{"compound": "gas-phase reaction AsH2(tBu) → AsH + isobutane", "method": "transition-state theory on ωB97M(2)//PBE0-D3(BJ)", "remark": "not checked against measurements; the products need a change of spin", "log10 of the high-pressure rate constant in s⁻¹ (200 °C)": -9.2, "log10 of the high-pressure rate constant in s⁻¹ (300 °C)": -5.3, "log10 of the high-pressure rate constant in s⁻¹ (400 °C)": -2.5}